First-principles data

Compound	Space group	System	Theory	Mean O 1s binding energy with a core hole [eV]	Range of the O 1s binding energies over the sites [eV]
triclinic C4H5O2N3	#1	-	r2SCAN, with a core hole	530.86	0.08
monoclinic Li2CuTaO4	#13	element: O	r2SCAN, with a core hole	529.99	0.37